Computed values

According to HSE06 on r2SCAN geometries, an O atom (bonded to 1 In and 2 Zn; 1.98 Å from the defect) at interstitial H (charge +1; as a hydroxyl; nearest metals Zn at 2.5 Å, In at 2.6 Å, In at 2.7 Å, In at 2.9 Å and In at 3.1 Å) in amorphous In-Zn oxide (In:Zn = 5:1) (remark: such values missed their lab check; a learned potential made the glass) has a nuclear quadrupole coupling constant C_Q of ¹⁷O of 3.33 MHz.
At the RPBE//rev-vdW-DF2 level, the reaction WOCl4(g) + 2/3 CH3CH2OH(g) → W(s) + 1/3 CO2(g) + CO(g) + 4 HCl(g) (remark: this method missed its lab check, putting depositions too far uphill) shows a ΔE_elec of reaction of 3.32 eV, a free energy of reaction, ΔG_r, at 200 °C and a partial pressure of 1 bar for each gas of 0.50 eV, a free energy of reaction, ΔG_r, at 300 °C and a partial pressure of 1 bar for each gas of 0.00 eV and a free energy of reaction, ΔG_r, at 400 °C and a partial pressure of 1 bar for each gas of -0.50 eV.
At the DFT (r2SCAN) level, an extra Co atom in amorphous Ta2O5 (charge +1, mean over cells' lowest sites) (remark: a learned potential made the glass) shows a Q_B(Co) of 1.00 e and a net magnetic moment (spin) of 2 Bohr magnetons.
According to HSE06-D3(BJ)//r2SCAN+rVV10, the etch step H2O2(g) → H2O (near the surface, with no covalent bond to it) + O (on a further Si and a further Si), with the surface's Si-Si parted (the first reaction of H2O2 near the Si-Si dimer bond of (*Si)2(*SiH)SiH; biaxially strained by -2%) on (2×1)-reconstructed Si(100) surface with each dimer atom capped by a single H (1.14 nm² cell) (remark: not checked against measurements) has an adsorption energy E_ads before reaction (negative = exothermic) of -0.21 eV and a product energy minus the sum of the isolated reactant energies of -5.22 eV.
At the harmonic transition-state theory on RPBE//rev-vdW-DF2 level, H atom transfer from adsorbed HN(CH3)2 to the Al-terminated NiAl(100) surface, leaving N(CH3)2* shows a log10 k_f(200 °C) in s⁻¹ of 6.6, a log10 k_f(300 °C) in s⁻¹ of 7.8, a log10 k_f(400 °C) in s⁻¹ of 8.7, a log10 of the reverse reaction rate per site in s⁻¹ at unit coverages and 300 °C of 2.7 and a log10 of the reactive sticking coefficient at 300 °C of -3.7.
According to HSE06 on r2SCAN geometries, an O atom (of a hydroxyl; neighbours In at 2.25 Å (which has 6 O), In at 2.29 Å (6 O), In at 2.30 Å (6 O); H at 0.983 Å; 0.98 Å from the defect) at interstitial H (charge +1; as a hydroxyl; nearest metals Zn at 2.4 Å, In at 2.5 Å, In at 2.6 Å, In at 2.7 Å and Zn at 2.8 Å) in amorphous indium-zinc oxide (2:1 In:Zn) (remark: such values missed their lab check; a learned potential made the glass) has a nuclear quadrupole coupling constant C_Q of ¹⁷O of -5.10 MHz and an EFG tensor asymmetry of 0.64.
According to rev-vdW-DF2//r2SCAN+rVV10, the removal of one surface atom as NH3(g) on β-Si3N4(10-10) with 4.5 NH2 and 4.5 NH per nm², after adsorbing 6.0 HF per nm² (1.32 nm² cell) (remark: not checked against measurements; an upper bound) has an E_removal (easiest site found, any ligands from the surface) of 0.44 eV.
According to RPBE//rev-vdW-DF2, the reaction SiHCl3* → SiCl3* + H* on Si-terminated MnP-type RhSi(011) (axes b < a < c) precovered with 3.8 PF3 per nm² (1.58 nm² cell) has an E_TS − E(gas-phase reactant) of 1.44 eV.
At the CCSD(T)//ωB97X-D3(BJ) level, gaseous CuCl2 (name: copper dichloride) shows an EA_adiab of 4.38 eV.
According to binary-encounter-Bethe (BEB) theory on G0W0 levels//ωB97X-D3(BJ), gaseous AlCl2(NEt2) (name: dichloro(diethylamido)aluminium) (remark: not checked against measurements) has an electron-impact TICS at 10 eV of 0.149 Å², an electron-impact TICS at 12 eV of 0.481 Å², an electron-impact TICS at 15 eV of 2.90 Å², an electron-impact TICS at 20 eV of 8.42 Å², an electron-impact TICS at 30 eV of 16.1 Å² and an electron-impact TICS at 50 eV of 22.2 Å².
According to r2SCAN ΔSCF, an O atom (neighbours Ga at 1.80 Å (which has 4 O), Zn at 1.90 Å (4 O), Zn at 1.98 Å (4 O); 3.23 Å from the defect) at an O vacancy holding one H (charge +1; as H on metal; the missing O was bonded to 2 Ga and 1 Zn; nearest metals Ga at 2.1 Å, Zn at 2.3 Å, Ga at 2.4 Å, Ga at 3.0 Å and Zn at 3.2 Å) in amorphous gallium-zinc oxide (1:2 Ga:Zn) (remark: not checked against measurements; a learned potential made the glass; includes a lasting rearrangement of the glass; without the cell's charged background, about 0.2 eV higher per unit of positive charge) has an O 1s XPS binding energy shift vs. the mean over O atoms in the defect-free film of -0.63 eV.
At the DFT (r2SCAN) level, an In atom (with a share of the trapped electrons; neighbours O at 2.11, 2.17, 2.20 and 2.20 Å; nearest metal Zn at 3.02 Å; 2.08 Å from the defect) at an O vacancy (charge 0; the missing O was bonded to 2 In and 2 Zn; nearest metals Zn at 1.7 Å, In at 2.1 Å, In at 2.1 Å, Zn at 2.7 Å and Zn at 3.3 Å) in amorphous indium-zinc oxide (1:2 In:Zn) (remark: such values missed their lab check, which had only other elements; a learned potential made the glass; it may ionize in a larger cell) shows a C_Q(¹¹⁵In) of 224 MHz and an EFG tensor asymmetry of 0.76.
According to HSE06 ΔSCF on r2SCAN+rVV10 geometries, a C atom (bonded to 2 C and 2 Co) of intact adsorbed dicobalt hexacarbonyl tert-butylacetylene on hydroxylated monoclinic HfO2(-111), with 2.3 terminal OH and 2.3 bridging OH per nm² (coverage 0.76 per nm²) (remark: not checked against measurements; less sure, as electrons probably drifted into a level that the hole pulls down) has a core-level C 1s binding-energy shift (relative to C bonded to 2 C and 2 Co in gaseous CCTBA) of -0.13 eV.
At the HSE06 on r2SCAN geometries level, an O atom (bonded to 4 Ga at 1.85 to 2.26 Å) in amorphous 1:4:1 indium-gallium-zinc oxide (defect-free, quenched sample 4) (remark: such values missed their lab check; a learned potential made the glass) shows a nuclear quadrupole coupling constant C_Q of ¹⁷O of 3.10 MHz.
At the RPBE//r2SCAN+rVV10 level, the reaction O-H* + VOCl3 → O-VCl3(OH)* (addition across a double bond) on hydroxylated α-cristobalite SiO2(101) with 4.9 single silanols per nm² (1.63 nm² cell) (remark: not checked against measurements) shows an E_ads before reaction (negative = bound) of 0.44 eV and a reaction energy with the separated reactants as the zero of energy, to the product of 0.91 eV.
According to DFT (r2SCAN), the (111) surface of zinc selenide (F-43m) (19.6 Å slab, relaxed in the 1×1 cell, cut between atomic planes 2.45 Å apart, with Zn outermost on one side and Se on the other, on the side cut with Zn outermost, for the outermost Zn atom) (remark: may depend on the slab's thickness) has an outward displacement from the ideal bulk position of -0.13 Å, a lateral displacement relative to the bulk-terminated position of 0.00 Å, a Bader charge of 0.66 e and a minimum Zn-Se distance of 2.377 Å.
According to DFT-PBEsol, the band of the bend of OH bonded to two Al (mixed with the bend of OH bonded to two Al and Ru; the lower in wavenumber of 2 such; one mode per cell) at the reacting site after the step O-H* + RuCp2 → O-Ru(C5H5)* + CpH on hydroxylated α-Al2O3(0001), with 15.3 bridging OH per nm² (1.4 nm² cell) (remark: not checked against measurements; the product may have lower forms; less sure, as it couples to atoms that were held) has an IR intensity per cell with the field normal to the surface of 2.5 km/mol.
According to DFT (r2SCAN), an O atom (bonded to 1 In, 1 Ga and 2 Zn; 3.94 Å from the defect) at interstitial H (charge -1; as a hydroxyl; nearest metals Zn at 2.5 Å, Zn at 2.6 Å, Ga at 2.7 Å, In at 2.9 Å and Zn at 3.0 Å) in amorphous In-Ga-Zn oxide (In:Ga:Zn = 1:1:2) (remark: not checked against measurements; a learned potential made the glass; metals trap two of the electrons, and in HSE06 such forms are almost never as stable as charge +1; includes a lasting rearrangement of the glass; without the cell's charged background, about 0.2 eV higher per unit of positive charge; with the core hole its sign may differ) has an O 1s binding energy shift without final-state effects, relative to the O average in the defect-free film of -0.20 eV and an initial-state O 1s core-level shift (CLS) from the same atom's binding energy in the pristine structure of 0.00 eV.
According to rev-vdW-DF2, the reaction Ti(N(CH3)2)4* → Ti(CH3NCH2)(N(CH3)2)3* + H* on Si-terminated C54-TiSi2(111) precovered with 5.5 I per nm² (1.82 nm² cell) (remark: this method missed its lab check on clean surfaces' barriers; the barrier may be too high, as the path starts above the reactants' lowest state; any barrier to entering the layer is left out) has an E_TS − E(gas-phase reactant) of 0.03 eV.
At the hybrid DFT (HSE06) level, the hydrogen-vacancy pair (H_i–V_N) in boron nitride (F-43m) (charge +1, spin 1/2, about C3v symmetry, nucleus: B with 1 H at 1.22 Å and 3 N at 1.54 Å, 1.22 Å from the atom with the most spin) (remark: in a test radical the isotropic part was over 25% off the all-electron value) shows an a_iso(¹¹B) of 140 MHz and a dipolar hyperfine coupling T of ¹¹B (A∥ = a_iso + 2T) of 19.1 MHz.
At the HISS level, interstitial H in amorphous In-Sn oxide (In:Sn = 9:1) (mean over sites, Fermi level at the conduction band minimum, against ½H2) (remark: a learned potential made the glass; not checked against measurements; some of its traps are shallow in r2SCAN, and may ionise in a larger cell) shows a formation energy at charge -1 of 1.01 eV.
According to r2SCAN+rVV10 on rev-vdW-DF2 geometries, an ordered monolayer of the phosphonic acid C7H9O3P (R-PO(OH)2 → RPO3H* + ½ H2, R = benzyl) on bare (111)-oriented nickel surface (4.81 molecules per nm², 2 per cell) (remark: not checked against measurements; uncertain by about 0.2 μB) has a ΔM_spin of the FM slab upon adsorption of 0.1 μB per molecule.
According to DFT (r2SCAN), cleavage along the (10-10) plane of Ti2AlN (P63/mmc) (MAX-phase structure, a corrugated cut whose sides interlock by 0.86 Å, with Al outermost on both sides) (remark: this cut was chosen for its relaxed work, and a flat one may break fewer bonds) has a rigid decohesion energy at an opening of 0.15 Å of 0.148 J m⁻², a rigid decohesion energy at an opening of 0.3 Å of 0.491 J m⁻², a rigid decohesion energy at an opening of 0.45 Å of 0.924 J m⁻², a rigid decohesion energy at an opening of 0.5 Å of 1.076 J m⁻², a rigid decohesion energy at an opening of 0.6 Å of 1.377 J m⁻² and a rigid decohesion energy at an opening of 0.8 Å of 1.936 J m⁻².
At the r2SCAN+rVV10 level, a surface O atom (bonded to Ru, and to Ti of the adsorbate; 0.8 Å above the adsorbate-free surface's top heavy atom) beside reacted TiBr4 (split into Br3Ti (on O and Ru) and Br (on Ru)) on Ru(0001), with a quarter layer of O in hcp hollows (2×2) (coverage 0.99 per nm²) (remark: other products may be lower) shows a r(O-Ru) of 2.04 Å and an O–Ti(ads) bond length of 1.71 Å.